{"compound": "SnGe2Si3N8", "space_group": "Cc", "method": "GW (G0W0 from PBEsol)", "theoretical minimum direct band gap [eV]": 4.324}
{"compound": "Ni2HfSi2", "space_group": "I4/mmm", "system": "-0.75% uniaxial strain along [100]", "method": "PET-OMat-S (machine-learned potential)", "average volume per atom [Å^3/atom]": 13.5}